Formula & Space group & Case & Theory & Result \\
\hline
cuprite (red copper oxide) & - & temperature: 600, bands: hse06, carriers: holes, doping: 21 & AMSET (r2SCAN's bands fitted to HSE06's, with spin-orbit coupling) & ratio of POP to total scattering rate for holes in the pristine crystal at T = 600 K 69 %; Fröhlich scattering rate for holes in the pristine material at 600 K 28.3 per ps; p-type conductivity from AMSET at 600 K and a carrier density of 10²¹ cm⁻³ 1620 S/cm; S (p-type, 10²¹ cm⁻³, 600 K, AMSET) 151 μV/K \\
As2 F7 Hf1 Pr3 & P6_3/mmc & - & r2SCAN & ΔHf -3.54 eV/atom \\
ordered Mg0.5Zn0.5SiP2 & P222_1 & - & r2SCAN+rVV10 for the defects, against the other code's G0W0 band edges & p-type limit of EF − EV(G0W0) 0.87 eV; n-type dopability limit EC − EF (EC from one-shot GW) -0.37 eV \\
Sc3TiRu4 & Im-3m & - & r2SCAN & net spin moment 0.00 μB per atom \\
Ir1 Mg2 O6 Tc1 & P-1 & - & r2SCAN & ΔHf -1.91 eV/atom \\
As1 F2 O1 Rb1 & P2_12_12_1 & - & r2SCAN & ρ 4.02 g/cm^3; formation energy ΔEcp relative to the most competing phases 3 meV atom⁻¹; cohesive energy Ec 3.88 eV/atom \\
CaHfAs2 & R-3m & - & r2SCAN & V/N 22.7 Å3/atom \\
Ba1 Bi1 Cd1 Li5 Sb3 Y1 & P3m1 & (0001) facet & r2SCAN & specific surface energy 0.39 J/m² \\
In1 N4 Zr3 & Pm-3m & - & r2SCAN & bulk elastic modulus 228 GPa \\
selenium monosulfide (SeS) & P3_221 & - & r2SCAN+D4 & net spin moment 0.00 μB per atom \\
ordered Cu2SiSe0.5S2.5 & P1 & - & r2SCAN with the gap of HSE06, with independent particles & optical constant k of the film at 248 nm 1.61; film n at 248 nm 2.79 \\
Cu7 Ni1 & Fm-3m & - & r2SCAN & bulk elastic modulus 172 GPa \\
Ru2 Te5 Zn1 & Imm2 & - & r2SCAN+rVV10 & V/N 24.1 Å3/atom \\
Br1 Cu4 Ge2 H1 I4 & P-3m1 & - & r2SCAN & calculated Kane parameter Ep for the transition across the lowest direct bandgap 4.41 eV \\
Bi1 Te4 Y4 & P-3m1 & - & r2SCAN+rVV10 & ΔHf -1.50 eV/atom \\
Ca1 Mg1 S4 Sn2 & R3m & - & r2SCAN+rVV10 & V/N 22.3 Å3/atom \\
PbCO3 & P3221 & - & HSE06 with spin-orbit coupling & HSE06 lowest direct band gap minus fundamental band gap, both including spin–orbit coupling 0.11 eV; valley splitting Δv of the valence band edge at the HSE06 level 14 meV; HSE06 Rashba fraction of the CBM spin texture 16 % \\
Sm3Ni2B2N3 & I4/mmm & (112) surface, no spin & r2SCAN & specific surface energy 1.31 J/m² \\
K2HgSn & Cmcm & - & r2SCAN & net spin moment 0.00 μB per atom \\
B8 Hf3 Mg1 & P6/mmm & (0001) facet & r2SCAN & specific surface energy 1.71 J/m² \\
cubic indium digermanate & - & - & r2SCAN & ρ 7.00 g/cm^3; formation energy ΔEcp relative to the most competing phases -8 meV atom⁻¹; cohesive energy Ec 4.79 eV/atom \\
ordered SnSb0.2As0.8 & R-3m & - & r2SCAN & bulk elastic modulus 65 GPa \\
Ag2 Ge3 P6 Sn2 & I-42m & temperature: 300 & Boltzmann equation in PET-MAD, on a structure that the potential relaxed and DFT didn't & coherence fraction κC/κL at room temperature (MLIP, BTE) 22.13 %; τ_4ph⁻¹/τ_tot⁻¹ for heat-carrying phonons at room temperature (machine-learned potential, Boltzmann equation) 16.9 %; phonon mean-free-path at a normalised accumulated thermal conductivity of 0.5 at room temperature (Peierls–Boltzmann equation, ML interatomic potential) 14.2 nm; κL along a at room temperature (MLIP, BTE) 0.84 W m⁻¹ K⁻¹; b-axis lattice thermal conductivity at room temperature (machine-learned interatomic potential, phonon BTE) 0.84 W m⁻¹ K⁻¹; c-axis κ_lat at room temperature from Boltzmann transport with a machine-learned force field 0.76 W m⁻¹ K⁻¹ \\
GaAlN2 & P3m1 & - & r2SCAN+rVV10 & ΔHf -1.19 eV/atom \\